Simulation summary

DFT (LDA) run on AlGaPd2Mg4 in P-6m2 finished: calculated energy band gap = 0.00 eV